Y8FeGa2 (space group C2/m)
functional: PBEsol
average volume per atom: 25 A^3/atom

Sr2TeBr2 (space group R-3m), 2D sheet, 1 layer
functional: r2SCAN+D3(BJ)
VBM depth below vacuum: 6.1 eV

Hf5Te4 (space group I4/m), Mn_Hf (13-fold site), 1 in 15
functional: PBEsol
substitution energy E_sub: 1.7 eV

Y2Sc2In3N7 (space group R3m), Va_In⁰ (site 1 of 3), 42-atom cell, from the pure elements
functional: r2SCAN+rVV10
formation enthalpy: 6.0 eV

In8P7Sb (space group R3m), neutral In vacancy (site 7 of 8), 48-atom cell
functional: r2SCANh
remark: doubtful
M_tot per cell: 0.500 Bohr magnetons
maximum local spin moment: 0.083 Bohr magnetons

Y3Zn2Al3 (space group Cmcm), (010)-oriented surface, 10.5 Å film
functional: HSEsol
WF: 3.3 eV

AgCo3CuAl3 (space group P4mm)
functional: EV93
magnetic moment per atom: 0.5 μB/atom

CsNa5Bi2 (space group P3m1)
functional: TASK
hole effective mass (harmonic mean over directions): 0.878 m₀

palmierite-type Sr3V2O8
functional: LDA
remark: doubtful: it includes the strain energy of another functional's geometry
heat of formation: -3.3 eV/atom

Ti4VPd3 (space group P4/mmm), Va_Ti⁰ (next to 8 Pd and 4 Ti), 32-atom cell, from the pure elements
functional: PBEsol
formation enthalpy: 1.9 eV

CdZn2SeTe2 (space group C222), Va_Se⁰, 24-atom cell
functional: PBEsol
density of states within about 0.4 eV of the Fermi energy: 0.119 states/eV per atom

In7AlP6As2 (space group R3m), neutral P vacancy (site 6 of 6), 48-atom cell
functional: r2SCAN+rVV10
remark: doubtful
M_tot per cell: 0.333 Bohr magnetons
maximum local spin moment: 0.039 Bohr magnetons